* rhombohedral Li$_{8}$ThSe$_{6}$ (lithium thorium selenide) in R-3: HSE computed least direct gap 4.02 eV, computed band gap with spin-orbit coupling 3.71 eV, computed least direct gap with spin-orbit coupling 3.97 eV
* trigonal Cs$_{3}$Pb$_{2}$CdBr$_{9}$ (cesium lead cadmium bromide) in P-3m1: HSE computed least direct gap 3.13 eV, computed band gap with spin-orbit coupling 2.40 eV, computed least direct gap with spin-orbit coupling 2.69 eV
* K2NpHfO6 in Fm-3m: r2SCAN+U computed least direct gap 2.70 eV, computed band gap with spin-orbit coupling 2.42 eV
* Sr₂AlSbS₅ in Cmc2₁, orthorhombic: HSE computed least direct gap 2.50 eV, computed band gap with spin-orbit coupling 2.28 eV, computed least direct gap with spin-orbit coupling 2.44 eV
* langasite-type Ba$_{3}$Zn$_{3}$(TeO$_{6}$)(PO$_{4}$)$_{2}$: GW (G0W0 from r2SCAN) computed least direct gap 5.98 eV, quasiparticle weight at valence top 0.78, quasiparticle weight at conduction bottom 0.84, computed band gap with spin-orbit coupling 5.90 eV, computed least direct gap with spin-orbit coupling 5.98 eV
* orthorhombic RbTmBeS$_{3}$ (rubidium thulium beryllium sulfide) in Cmcm: HSE (remark: 4f levels left out) computed least direct gap 3.69 eV
* triclinic C$_{16}$H$_{12}$K$_{2}$N$_{4}$O$_{22}$U in P-1: r2SCAN+U computed least direct gap 2.69 eV, computed band gap with spin-orbit coupling 2.51 eV, computed least direct gap with spin-orbit coupling 2.51 eV
* tetragonal MgNi$_{2}$O$_{4}$ (magnesium nickel oxide) in I4$_{1}$/a: GW (G0W0 from r2SCAN) computed least direct gap 1.04 eV, computed band gap with spin-orbit coupling 0.71 eV, distance between the two spins' valence tops 0.70 eV, distance between the two spins' conduction bottoms 0.90 eV, quasiparticle weight at valence top 0.66, quasiparticle weight at conduction bottom 0.65